Within r²SCAN, a neutral vacancy on the Cu sublattice (VCu) in K₆Cu₃MnTa₂Se₄S₈ (Fddd, No. 70) is found to have a M_tot(with vacancy) − M_tot(pristine) of -0.98 μB.

A neutral Ti vacancy in Ti2Si2O7 (C2/m) was studied in r2SCAN+U, where its M_tot(with vacancy) − M_tot(pristine) equals 0.00 μB.

Within r²SCAN, a neutral vacancy on the O sublattice (VO) in MgSc₆Hf(AsO₄)₈ (I4̄2m, No. 121) is found to have a M_tot(with vacancy) − M_tot(pristine) of 0.00 μB.

A neutral vacancy on the O sublattice (VO) in Sr₃MoO₆ (R3̄, No. 148) was studied in r²SCAN, where its M_tot(with vacancy) − M_tot(pristine) equals 1.99 μB.

A neutral W vacancy in BeWO4 (Pm-3n) was studied in r²SCAN, where its M_tot(with vacancy) − M_tot(pristine) equals 2 μB.

Within r2SCAN+rVV10, a neutral vacancy on the Cd sublattice (VCd) in Cd₂Al₂Te₅ (C2, No. 5) is found to have a M_tot(with vacancy) − M_tot(pristine) of 1.98 μB.

Within r2SCAN+U, a neutral O vacancy in CoAl3O6 (R3) is found to have a M_tot(with vacancy) − M_tot(pristine) of 0.00 μB.

A neutral vacancy on the Ge sublattice (VGe) in zircon-type ThGeO₄ was studied in r²SCAN, where its M_tot(with vacancy) − M_tot(pristine) equals 0.00 μB.

Within r2SCAN+rVV10, a neutral vacancy on the Ag sublattice (VAg) in Cs₆Ag₃MnTa₂Te₁₂ (Fddd, No. 70) is found to have a M_tot(with vacancy) − M_tot(pristine) of 1 μB.

Within GGA-PBEsol, a neutral vacancy on the La sublattice (VLa) in NaCaLa₄Pt₆As₆ (R3̄, No. 148) is found to have a M_tot(with vacancy) − M_tot(pristine) of 0.00 μB.

A neutral Fe vacancy in Fe3Al2Si4 (Cmcm) was studied in r²SCAN, where its M_tot(with vacancy) − M_tot(pristine) equals 0.00 μB.

A neutral Si vacancy in beta-Si3N4 (P63/m) was studied in r²SCAN, where its M_tot(with vacancy) − M_tot(pristine) equals 0.00 μB.

Within r²SCAN, a neutral vacancy on the Tl sublattice (VTl) in TlAgCd₂Se₄ (I4̄, No. 82) is found to have a M_tot(with vacancy) − M_tot(pristine) of 0.00 μB.

A neutral vacancy on the Ag sublattice (VAg) in Zr₃AgHg₂ (Cmmm, No. 65) was studied in r²SCAN, where its M_tot(with vacancy) − M_tot(pristine) equals 0.00 μB.

Within r2SCAN+rVV10, a neutral vacancy on the Te sublattice (VTe) in CdZnMn₂Te₄ (I4̄2m, No. 121) is found to have a M_tot(with vacancy) − M_tot(pristine) of 0.00 μB.

A neutral vacancy on the Zr sublattice (VZr) in ZrPdSi (Pnma, No. 62) was studied in r²SCAN, where its M_tot(with vacancy) − M_tot(pristine) equals 0.00 μB.

A neutral vacancy on the Cd sublattice (VCd) in CdP₂H (C2/c, No. 15) was studied in r²SCAN, where its M_tot(with vacancy) − M_tot(pristine) equals 0.43 μB.

A neutral Bi vacancy in rhombohedral BiAlO3 (R3c) was studied in r²SCAN, where its M_tot(with vacancy) − M_tot(pristine) equals 2.83 μB.

A neutral Ca vacancy in Ba4CaGa2Sb (I4/mcm) was studied in r²SCAN, where its M_tot(with vacancy) − M_tot(pristine) equals -1.53 μB.

Within r²SCAN, a neutral vacancy on the N sublattice (VN) in MnNi₈Zn₃N₃ (P4/mmm, No. 123) is found to have a M_tot(with vacancy) − M_tot(pristine) of 0.03 μB.

A neutral N vacancy in Be7C2N2 (P-4m2) was studied in r²SCAN, where its M_tot(with vacancy) − M_tot(pristine) equals 0.00 μB.

Within r²SCAN, a neutral vacancy on the S sublattice (VS) in wurtzite-kesterite Cu₂ZnSiS₄ is found to have a M_tot(with vacancy) − M_tot(pristine) of 0.00 μB.

A neutral O vacancy in LiAg3W2O8 (Pnnm) was studied in r2SCAN+U, where its M_tot(with vacancy) − M_tot(pristine) equals 0.00 μB.

A neutral vacancy on the O sublattice (VO) in LaBO₃ (Pnma, No. 62) was studied in r²SCAN, where its M_tot(with vacancy) − M_tot(pristine) equals 0.00 μB.